First-principles data

Cd3HgSe4 (space group Pmm2); r2SCAN meta-GGA; formation energy from the elements: -0.6 eV atom⁻¹